Simulation summary

crystal & symmetry & theory & remark & GdScO3–ScInO3 mixing energy (P-3m1 endmembers as reference) [meV/atom] \\
\hline
InSc4Gd3O12 & P3m1 & PBE & doubtful: the cell and its end members may not have kept one structure & 9.126 \\